Calculated properties

## beta-silicon carbide, tantalum interstitial (Ta_i), defects of charge +3, ignoring scattering from mobile carriers
HSE06 (partly with r²SCAN force constants) + T-matrix and Boltzmann transport results
remark: the same calculation in r2SCAN missed its lab check on dopants that give free carriers; the defect's scattering is probably a little low; may not be converged in the phonon mesh; from a small supercell, whose images affect the defect strongly; rough, as a distortion around the defect is nearly unstable
lattice thermal conductivity at 300 K for a defect concentration of 1 × 10¹⁷ cm⁻³: 534 W/m·K
κ_L at 300 K with 1 × 10¹⁸ defects/cm³: 485 W/m·K
κ_lat(300 K) at a defect concentration of 1×10¹⁹ cm⁻³: 319 W/m·K
lattice thermal conductivity (LTC) with 1 × 10^20 defects/cm^3 at T = 300 K: 113 W/m·K